First-principles data

Task: estimate the r2SCAN result for Si substituting for Al at the Σ7 (321)[-111] symmetric tilt grain boundary in CsCl-type NiAl (substituting for Al 1.1 Å from the boundary plane, one solute atom per 0.92 nm²) (remark: not checked against measurements).
Answer: solute binding energy relative to a substitutional site in bulk NiAl, negative if bound -0.05 eV